{"compound": "GaZn2Ti5", "space_group": "I4/mmm, #139", "method": "DFT-r2SCAN", "G [GPa]": 65.1, "elastic modulus [GPa]": 164, "Poisson's ratio": 0.26, "crystallographic density Dx [g cm⁻³]": 5.76, "bulk modulus (K) [GPa]": 115, "universal anisotropy": 1.2}
{"compound": "Pd6Si", "space_group": "Cmcm, #63", "method": "DFT-r2SCAN", "mean Pd Bader volume [Å3]": 15.6, "mean Si Bader volume [Å3]": 9.7}
{"compound": "Al2CuBa", "space_group": "R-3m, #166", "method": "DFT-r2SCAN", "size of the Cu NMR quadrupolar coupling CQ [MHz]": 9.18, "highest pure quadrupole resonance frequency of copper [MHz]": 4.59, "principal component of the electric field gradient at the aluminum site [×10²¹ V/m²]": 1.94, "(Vxx − Vyy)/Vzz at the Al site": 0.00, "size of the Al NMR quadrupolar coupling CQ [MHz]": 6.88, "highest pure quadrupole resonance frequency of aluminum [MHz]": 2.07}
{"compound": "W4Nb3Ta", "space_group": "Pmmm, #47", "method": "DFT-r2SCAN", "G [GPa]": 75.1, "elastic modulus [GPa]": 204, "Poisson's ratio": 0.36, "crystallographic density Dx [g cm⁻³]": 14.8, "bulk modulus (K) [GPa]": 245, "universal anisotropy": 0.32}
{"compound": "PdRhNi", "space_group": "Cm, #8", "method": "DFT-r2SCAN", "distance between the nearest nickel and rhodium atoms [Å]": 2.51, "distance between the nearest nickel and palladium atoms [Å]": 2.58}
{"compound": "AlInSb2", "space_group": "P-4m2, #115", "method": "r²SCAN+rVV10", "⟨q_Bader⟩(In) [e]": 0.52, "⟨q_Bader⟩(Al) [e]": 1.78, "⟨q_Bader⟩(Sb) [e]": -1.15}
{"compound": "GaZn2Ti9", "space_group": "P4/mmm, #123", "method": "DFT-r2SCAN", "density of states at the Fermi level [per eV per atom]": 0.86}
{"compound": "Na5TcO4F2", "space_group": "Amm2", "method": "DFT-r2SCAN", "formation enthalpy [eV per atom]": -2.11}
{"compound": "Ga2InIr2NiZr3", "space_group": "Amm2, #38", "method": "DFT-r2SCAN", "Drude plasma energy ħΩ_p [eV]": 2.62, "root-mean-square Fermi velocity [×10⁵ m/s]": 3.16, "product of electrical resistivity ρ and carrier mean free path λ [×10⁻¹⁶ Ω m²]": 27.9, "minimum plasma energy ħω_p [eV]": 1.15, "max. plasma freq. [eV]": 4.19, "ρλ product along the best axis [×10⁻¹⁶ Ω m²]": 12.7}
{"compound": "Ra2MnF6", "space_group": "P-3m1", "method": "r²SCAN+U", "V/N [Å³ per atom]": 16.1}
{"compound": "GaAg4", "space_group": "Fdd2, #43", "method": "DFT-r2SCAN", "calculated band gap Eg [eV]": 0.00}
{"compound": "TaHfB3", "space_group": "Cmcm, #63", "method": "DFT-r2SCAN", "5d-projected electron count per Hf site in the occupied bands": 3.0, "hafnium 5d band centre (filled states only, Fermi level at zero) [eV]": -4.33, "5d-projected electron count per Ta site in the occupied bands": 3.9, "tantalum 5d band centre (filled states only, Fermi level at zero) [eV]": -3.42, "2p-projected electron count per B site in the occupied bands": 2.5, "boron 2p band centre (filled states only, Fermi level at zero) [eV]": -5.14}